Cl_O in low-density a-InGaZnO4 (4.75 g/cm³) (averaged over sites) was studied in HISS (remark: a learned potential made the glass; not checked against measurements; the sites that gave a value needn't be typical), where its Fermi level, counted upwards from the conduction band minimum, at which the ion takes two electrons and parts into a neutral O vacancy and a distant ion (charge +1) equals -0.22 eV. Within r2SCAN+rVV10, a substrate-free HfO2 film 6 cation layers thick, cut parallel to the (-111) plane of the monoclinic P21/c crystal (2×1 surface cell, unpassivated surfaces, 2 Y_Hf and 1 V_O per 87 Å² supercell, dopants in the central layers of the slab) (remark: not checked against measurements) is found to have a mean effective coordination number of Y of 6.25, a mean bond length of Y of 2.244 Å, a mean Bader charge of Y of 2.23 e, a shortest distance from Y to Y of 3.49 Å, a shortest distance from Y to O vacancy of 2.00 Å and a mean change in the bond vectors far from the dopants of 0.02 Å. Iron at the hafnium position (FeHf) in ordered Hf0.5Zr0.5O2 [Pc, No. 7] (total magnetic moment 5 μB for q = -1 and 4 μB for q = -2) was studied in r²SCAN (remark: this method missed its lab check), where its transition level above valence band (-1/-2) equals 2.94 eV and its transition level below conduction band (-1/-2) equals 1.52 eV. An O atom (bonded to 4 In at 2.11 to 2.32 Å) in non-crystalline In2O3 (non-defective cell, melt-quench realization 5) was studied in HSE06 on r2SCAN geometries (remark: such values missed their lab check; a learned potential made the glass), where its quadrupole coupling C_Q of ¹⁷O equals 3.31 MHz. Within ωB97M-V/SMD//B3LYP-D4 with no outer waters, aqueous [Ti(C2H4NO2)(OH)(H2O)3]²⁺ (distorted octahedral, singlet, ligand bound by 1 O on N and 1 carbonyl O, protonated at amide N; ligand, in any protonation state: acetohydroxamate) is found to have a Wiberg bond order from Ti to the ligand's O on N of 0.83, a Wiberg bond order from Ti to the ligand's carbonyl O of 0.48, a Wiberg bond order from Ti to hydroxide of 1.28, a lowest Wiberg bond order from Ti to water of 0.38 and a highest Wiberg bond order from Ti to water of 0.42. Lanthanum at the zirconium position (LaZr) in monoclinic ZrO2 (total magnetic moment 1 μB for q = 0 and 0 μB for q = -1) was studied in r²SCAN (remark: the same atoms are lower as another defect; the host also self-traps holes; such energies were too low in their lab check), where its vertical photoionization energy (hole release from charge 0) equals 1.37 eV. A Zn atom (bonded to 4 O; 2.40 Å from the defect) at interstitial H (charge +1; as a hydroxyl; nearest metals Zn at 2.3 Å, Zn at 2.4 Å, Ga at 2.5 Å, Zn at 2.8 Å and Zn at 3.0 Å) in amorphous Ga-Zn oxide (Ga:Zn = 1:2) was studied in HSE06 on r2SCAN geometries (remark: such values missed their lab check; a learned potential made the glass; the sign means little, as η is near 1), where its quadrupole coupling C_Q of ⁶⁷Zn equals -14.5 MHz. Within r2SCAN with HSE06 band edges, cerium at the zirconium position (CeZr) in ZrSiO4 [I41/amd, No. 141] (remark: may be too deep; not checked against measurements) is found to have a zero phonon line (hole capture at charge -1) of 4.09 eV, a relaxation energy (hole capture at charge -1) of 0.87 eV, a mean phonon energy (hole capture at charge -1) of 88 meV, a lower bound on the Huang Rhys factor (hole capture at charge -1) of 9.9, a classical barrier to nonradiative capture (hole capture at charge -1) of 2.97 eV and an emission width at 300 K (hole capture at charge -1) of 0.67 eV. Within r2SCAN ΔSCF on r2SCAN+rVV10 geometries, a surface Co atom (bonded to 9 Co, and to I of the adsorbate; level with the adsorbate-free surface's top heavy atom; one of 3 alike) beside reacted HI (split into I (on Co) and H (on Co)) on clean Co(0001) surface (1.19 nm⁻² coverage) (remark: its lab check passed, but had no case like this; other products may be lower; about the mean of a spin-split line) is found to have a core-level Co 2p3/2 binding-energy shift (relative to the substrate's own line) of -0.15 eV, an initial-state part of the Co 2p3/2 shift (relative to the substrate's own line) of -0.19 eV and a final-state (screening) part of the Co 2p3/2 shift (relative to the substrate's own line) of 0.04 eV. Within HISS, interstitial-type O defect near the boundary of non-crystalline La2O3 on non-crystalline SiO2 (distance to interface 1 = 5.3 Å, in a-La2O3, local coordination 3 La + 1 O at q = +2, 4 La at q = -2) (remark: one site in one model; shallow levels aren't counted; includes a wider rearrangement of the stack; the defect moves or rebonds away from this site) is found to have a stable charge with the Fermi level at the VBM of amorphous La2O3 of 2 e and a stable charge with the Fermi level at the CBM of amorphous La2O3 of -2 e. Within RPBE on r2SCAN+rVV10 geometries, the Pt(111)/wz-Al0.67Sc0.33N(0001)/Pt(111) heterostructure under short-circuit conditions (8 cation planes, ordered alloy with zigzag chains of the minority cation, fcc Pt strained to the film, abrupt single-domain model, first metal plane of the top electrode replaced by W, polarization pointing away from the top interface) (remark: the same calculation in HSE06 missed its lab check) is found to have an electron barrier (interface that the polarization points away from) of 0.58 eV, an electron barrier (interface that the polarization points toward) of 2.05 eV, a hole barrier (interface that the polarization points away from) of 2.49 eV and a hole barrier (interface that the polarization points toward) of 1.02 eV. An ordered alloy formed by replacing 1 out of every 16 Mo atoms with Zr in Mo [Im-3m, No. 229] (Mo15Zr cell in Pm-3m, no net charge, uniaxial-stress tension in [100], other stress components zero) was studied in r²SCAN, where its transverse strain (along [010], at 12.5% tensile strain) equals -3.2 %, its transverse strain (along [010], at 15% tensile strain) equals -4.1 % and its transverse strain (along [010], at 17.5% tensile strain) equals -5.0 %. Phosphorus at the nitrogen position next to phosphorus at the nitrogen position (PN–PN) in wurtzite GaN (charge +1, spin 1/2, about Cs symmetry, nucleus: Ga with 4 N at 1.94 to 1.96 Å, 3.3 Å from the atom with the most spin, mean of 2 alike) was studied in HSE (remark: this charge is never the stable one; the isotropic part lacks core polarization), where its isotropic ⁶⁹Ga hyperfine coupling a equals -8.95 MHz and its axial ⁶⁹Ga hyperfine coupling b (A∥ = a + 2b) equals 0.91 MHz. Within transition-state theory on rev-vdW-DF2//r2SCAN+rVV10, the ligand transfer F* + BCl3 → Cl* + BFCl2, which hands Cl to a top Al atom (originally bonded to 5 F) on AlF3 in the amorphous phase (A = 1.39 nm² per surface cell) (remark: r2SCAN+rVV10 missed its lab check on barriers; one site of one small amorphous model; the barrier may be largely the molecule's release from another site) is found to have a log10 of the rate of crossing the barrier in s⁻¹ (from the gas at 1 Torr, per free site, 150 °C) of 0.4, a log10 of the rate of crossing the barrier in s⁻¹ (from the gas at 1 Torr, per free site, 250 °C) of 0.5, a log10 of the rate of crossing the barrier in s⁻¹ (from the gas at 1 Torr, per free site, 350 °C) of 0.6, a log10 of the rate constant of crossing the barrier in s⁻¹ (from the adsorbed state, 150 °C) of 5.3, a log10 of the rate constant of crossing the barrier in s⁻¹ (from the adsorbed state, 250 °C) of 6.6 and a log10 of the rate constant of crossing the barrier in s⁻¹ (from the adsorbed state, 350 °C) of 7.4. the reaction AlHI2* → AlI2* + H* on Al-terminated D023-ZrAl3(110) was studied in rev-vdW-DF2, where its Al-H distance in the transition state (breaking bond) equals 3.15 Å, its magnitude of the transition state's imaginary frequency (rigid slab) equals 294 cm-1, its net Bader charge on the adsorbate in the transition state equals -1.39 e and its zero-point correction to the forward barrier equals -0.06 eV. Within HSE06 on r2SCAN geometries, an O atom (bonded to 1 In and 3 Zn; 2.92 Å from the defect) at interstitial H (charge +1; as a hydroxyl; nearest metals Zn at 2.3 Å, Zn at 2.4 Å, Zn at 2.5 Å, In at 2.6 Å and Zn at 2.7 Å) in amorphous In-Zn mixed oxide with a molar In-to-Zn ratio of 1:2 (remark: such values missed their lab check; a learned potential made the glass; includes a lasting rearrangement of the glass) is found to have a quadrupole coupling C_Q of ¹⁷O of 2.96 MHz. EtCpH adsorbed on Al/Ru-terminated RuAl(110) (EtCpH: 1-ethylcyclopentadiene) was studied in detailed balance with unit sticking on r2SCAN+rVV10//rev-vdW-DF2 (remark: the same calculation in rev-vdW-DF2 missed its lab check on binding energies; the slab's lower magnetic state isn't used), where its log10 of the desorption rate constant in s⁻¹ (200 °C) equals -6.1, its log10 of the desorption rate constant in s⁻¹ (300 °C) equals -1.8 and its log10 of the desorption rate constant in s⁻¹ (400 °C) equals 1.3. An O atom (bonded to 2 Si at 1.61 to 1.62 Å with an angle of 157°; 3.3 Å from the defect's centre; 2.2 Å into the amorphous SiO2 from the interface at the C face (000-1) of 4H-SiC) at a C dangling bond (backed by three Si) with added Cl (charge 0; 0.1 Å into the 4H-SiC from the interface at the C face (000-1) of 4H-SiC) in a stack of SiO2/4H-SiC (polar faces) was studied in HSE06 ΔSCF (remark: atoms' shifts narrowly missed their lab check; one small model of the interface), where its core-level O 1s binding-energy shift (relative to the same atom without the defect) equals -0.27 eV. Within r2SCAN+rVV10, pyridine adsorbed on Cu(100), with half a layer of Cl in fourfold hollows (c(2×2)) (coverage 0.99 per nm², intact) is found to have a shortest nonbonded distance from adsorbate C to surface Cl of 3.37 Å. Cu at the coincidence interface of Mo(110) with Si-terminated 3C-SiC(111) (one solute atom per 0.84 nm², matched at 6:5 surface cells, rotated by 19.5°, SiC strained by 2.3% and 0.2%) was studied in GGA-PBEsol (remark: not checked against measurements; an idealized interface, with no sites tried inside the SiC), where its segregation energy from a substitutional site in bulk Mo (negative if bound) (most stable site) equals -0.40 eV. the reaction Rh(cod)(Cp)* + O* → Rh(cyclo[CCH2CH2CHCHCH2CH2CH])(Cp)* + OH* on Rh(211) precovered with 7.9 O per nm² (1.78 nm² cell, cod: 1,5-cyclooctadiene) was studied in harmonic transition-state theory on r2SCAN+rVV10//rev-vdW-DF2 (remark: the same calculation in rev-vdW-DF2 missed its lab check on clean surfaces' barriers; the surface itself rearranges; the layer rearranges into a higher form than its reference, and a lower one may exist; an adsorbate's ring lies on the surface, and has nearly left its metal; the barrier may be too high, as the path starts above the reactants' lowest state; the slab's lower magnetic state isn't used; may be too fast, as any rise to the separated fragments isn't counted), where its log10 of the forward rate constant in s⁻¹ (200 °C, per site at unit coverages) equals -2.9, its log10 of the forward rate constant in s⁻¹ (300 °C, per site at unit coverages) equals 0.0 and its log10 of the forward rate constant in s⁻¹ (400 °C, per site at unit coverages) equals 2.1. Within rev-vdW-DF2, the reaction SiBrCl3* → SiCl3* + Br* on Si-terminated HfSi(210) (axes b < c < a) (remark: not checked against measurements) is found to have a reaction energy (each species adsorbed separately) of -2.24 eV. monoclinic P21/c HfO2 with 12.5% cation-site Sc doping and 3.12% of O sites vacant for charge compensation (epitaxially strained to the (001) plane of the polar phase at 0% biaxial strain, in its own lowest-energy orientation, single Hf28Sc4O62 SQS) was studied in r²SCAN (remark: not checked against measurements), where its energy relative to the polar Pca21 film equals -48.6 meV per formula unit. Within HSE06 on r2SCAN geometries, an In atom (bonded to 5 O; 3.53 Å from the defect) at an O vacancy (charge +2; the missing O was bonded to 1 In and 2 Ga; nearest metals Ga at 2.1 Å, Ga at 2.2 Å, In at 2.3 Å, Ga at 3.2 Å and In at 3.5 Å) in amorphous In-Ga mixed oxide with a molar In-to-Ga ratio of 2:1 (remark: such values missed their lab check, which had only other elements; a learned potential made the glass) is found to have a quadrupole coupling C_Q of ¹¹⁵In of 314 MHz.